First-principles data

Q: What does transition-state theory on r2SCAN+rVV10 give for an isolated W adatom on Ru(0001) whose top layer contains Cu at a fraction of 1/4 (remark: not checked against measurements; the program warned about an electronic state; the slab's magnetism may be an artefact; the added element's arrangement is assumed)?
A: The rate constant k$_{hop}$(25 °C) per path, easiest direction is 9.1e-13 s⁻¹, the rate constant k$_{hop}$(100 °C) per path, easiest direction is 7.6e-08 s⁻¹, the rate constant k$_{hop}$(250 °C) per path, easiest direction is 0.031 s⁻¹ and the rate constant k$_{hop}$(400 °C) per path, easiest direction is 39 s⁻¹.

Q: What does transition-state theory on r2SCAN+rVV10 give for a single Fe adatom on Pt(111) (remark: this method missed its lab check on barriers)?
A: The rate constant k$_{hop}$(25 °C) per path, easiest direction is 4.2e+08 s⁻¹, the rate constant k$_{hop}$(100 °C) per path, easiest direction is 2.6e+09 s⁻¹, the rate constant k$_{hop}$(250 °C) per path, easiest direction is 2e+10 s⁻¹ and the rate constant k$_{hop}$(400 °C) per path, easiest direction is 6.3e+10 s⁻¹.

Task: estimate the transition-state theory on PBEsol result for a Pt adatom on Rh(111) (remark: the same calculation in r2SCAN+rVV10 missed its lab check on barriers).
Answer: rate constant k$_{hop}$(25 °C) per path, easiest direction 8.8e+08 s⁻¹, rate constant k$_{hop}$(100 °C) per path, easiest direction 3.9e+09 s⁻¹, rate constant k$_{hop}$(250 °C) per path, easiest direction 2.1e+10 s⁻¹ and rate constant k$_{hop}$(400 °C) per path, easiest direction 5.5e+10 s⁻¹

Q: What does transition-state theory on PBEsol with r2SCAN+rVV10's prefactor give for an isolated W adatom on Mo(110) whose top layer contains Pt at a fraction of 1/4 (remark: not checked against measurements; the added element's arrangement is assumed)?
A: The rate constant k$_{hop}$(25 °C) per path, easiest direction is 1.1e-09 s⁻¹, the rate constant k$_{hop}$(100 °C) per path, easiest direction is 2e-05 s⁻¹, the rate constant k$_{hop}$(250 °C) per path, easiest direction is 1.5 s⁻¹ and the rate constant k$_{hop}$(400 °C) per path, easiest direction is 780 s⁻¹.

Task: estimate the transition-state theory on PBEsol with r2SCAN+rVV10's prefactor result for an isolated Cu adatom on Al(111) whose top layer contains W at a fraction of 1/4 (remark: not checked against measurements; the adatom is metastable, as it's lower once it enters or rearranges the surface; the added element's arrangement is assumed).
Answer: rate constant k$_{hop}$(25 °C) per path, easiest direction 530000 s⁻¹, rate constant k$_{hop}$(100 °C) per path, easiest direction 1.1e+07 s⁻¹, rate constant k$_{hop}$(250 °C) per path, easiest direction 3.5e+08 s⁻¹ and rate constant k$_{hop}$(400 °C) per path, easiest direction 2.4e+09 s⁻¹